Computed values

* SnCdSTe in P1: r²SCAN (remark: doubtful: it includes the strain energy of another functional's geometry) energy relative to the P21/m order 2.542 meV/atom
* Sn8CuNi in C222: PET-OMat-S (machine-learned potential) shear modulus (Hill average) 17.19 GPa, Young's modulus (Hill average) 45.55 GPa, Poisson's ratio (Hill average) 0.325, longitudinal speed of sound in a polycrystal 3.000 km/s, transverse speed of sound in a polycrystal 1.527 km/s, elastic Debye temperature 176.2 K
* cadmium selenide (CdSe) in P4_2/mnm: WC computed smallest direct gap 0.609 eV; vs experiment: CdSe (α, P63mc): band gap 1.74 eV (298 K)
* Al5Ag3 in Cm, +2% (001) biaxial strain, out-of-plane dimension fixed: LDA density of states within about 0.2 eV of the Fermi level 0.289 states/eV per atom
* Ca4MgSe5 in R-3m: HSE computed smallest direct gap 3.768 eV
* Tl2PtF6 in P-3m1: LDA shear modulus (Hill average) 16.58 GPa, Young's modulus (Hill average) 45.26 GPa, elastic constant C11 80.25 GPa, elastic constant C12 47.93 GPa, elastic constant C13 45.24 GPa
* Fe5Ge2 in Ibam, +1% biaxial strain in the (001) plane: GGA-PBEsol volume 12.0 Å³/atom
* Ga3PdPt2LaCa2 in Amm2, under 9 GPa pressure: LDA density of states within about 0.2 eV of the Fermi level 0.537 states/eV per atom
* Si2H2Cl4 in P21/c: HSE computed band gap 5.79 eV
* Fe7SrO12 in Im-3: AM05 density of states within about 0.4 eV of the Fermi level 0.926 states/eV per atom, spin polarisation near the Fermi level -70.75 %, largest spin moment on one atom 2.414 μB
* Ge2H12B2N2 in P2_1/c: r2SCAN+rVV10 lattice constant a 4.463 Å, lattice constant b 7.600 Å, lattice constant c 10.84 Å, density 2.030 g/cm³, mean distance to the nearest neighbour 1.256 Å, β of the conventional cell 113.0 °
* Ni3Ti5 in P4/mmm, biaxially strained by +1.2% in the (001) plane: r²SCAN lattice constant a 3.011 Å, lattice constant c 12.64 Å, density 6.018 g/cm³, mean distance to the nearest neighbour 2.603 Å, shortest distance from Ti to its first shell of neighbours 2.555 Å, longest distance from Ti to its first shell of neighbours 3.316 Å
* Al4Cu2W3 in C2/m: HSE computed band gap 0.00 eV
* PdNiBa2O6 in R3: HSE computed band gap 2.39 eV
* Pt3Cr in I4/mmm, ↑↑ spin arrangement: PBEsol+SOC net moment 0.49 μB/atom; vs experiment: Pt3Cr (Cu3Au type, Pm-3m): saturation moment per atom 0.545 μB (0 K, ordered state)
* MgCaS2 in Pmmn: HSEsol computed band gap 2.88 eV